Simulation summary

Compound	Space group	System	lab value	Method	Enthalpy of formation [eV atom⁻¹]
NiCsO2	P-1	-	-	r2SCAN+U	-1.18
Y2CI2	P-3m1	-	-	r2SCAN+rVV10	-1.21
Ga2Co2S5	C2	-	-	DFT-r2SCAN	-0.68
Ni5Mg	F-43m	-	-	DFT-r2SCAN	0.04
Ru2USi2	I4/mmm	-	-	DFT-PBE	-0.67
NiCoV2O6	P1	-	-	r2SCAN+rVV10	-2.10
ZrHgCs2F6	Fm-3m	-	-	DFT-r2SCAN	-3.21
TiFe6Zn2Ga4	Immm	-	-	DFT-r2SCAN	-0.14
Cr3GeO6	P312	-	-	r2SCAN+U	-2.16
V2Mo2O11	C2/m	-	-	r2SCAN+rVV10	-2.25
Hg3S2F2	I213	-	-	DFT-PBE	-0.77
Na2PoI6	P-31m	-	-	r2SCAN+rVV10	-0.72
ordered K0.5Na0.5BeN	Aea2	-	-	DFT-r2SCAN	-0.69
Be2EuSi2O7	C2	-	-	DFT-r2SCAN	-3.09
PdGeTeO6	P312	-	-	DFT-HSE06	-1.02
VGeAs	P21/m	treated as non-magnetic	-	DFT-r2SCAN	-0.21
V2O5	I41	treated as non-magnetic	V2O5 (Pmmn): formation enthalpy -373 kcal/mol (298 K)	r2SCAN+U	-2.23
SrAu2SnS4	I222	-	-	vdW-DF-cx	-0.71
RhLaSb	Pnma	-	-	DFT-PBE	-0.99
HgCsAs	P63/mmc	-	-	r2SCAN+rVV10	-0.46
PdMgLa2O6	P21/c	-	-	DFT-PBE	-2.44
In2MnO4	Fd-3m	-	-	DFT-PBE	-1.48
MnO2	P42/m	-	MnO2 (phase not stated): formation enthalpy -520 kJ/mol (298 K)	r2SCAN+U	-1.81
BiCdNi4	F-43m	-	-	DFT-r2SCAN	0.19